First-principles data

DD-PBE0 on HSE06 geometries gives a vanadium substitutional on Si next to a vacant Si site in 4H-SiC [P6_3mc] (4H polytype, charge -2, spin 1/2, on the hexagonal site of Si and the quasi-cubic site of Si, about C1 symmetry, nucleus: C with 3 Si at 1.79 to 1.81 Å, 3.31 Å from the atom with the most spin) (remark: the ground state is unsure) an A_iso(¹³C) of 60.2 MHz, a dipolar part of the ¹³C hyperfine interaction, (A∥ − A_iso)/2 of 19.4 MHz and a Voronoi atomic spin population ρ of 0.213 electrons.

PBEsol on HSE06 geometries predicts that a Pt_{C} center in cubic diamond (C) (charge -1, spin 3/2, about Td symmetry, nucleus: C with 4 C at 1.52 to 1.54 Å, 5.06 Å from the atom with the most spin, mean of 12 alike) has an A_iso(¹³C) of 1.51 MHz, a dipolar part of the ¹³C hyperfine interaction, (A∥ − A_iso)/2 of 0.38 MHz and a Voronoi atomic spin population ρ of 0.007 electrons.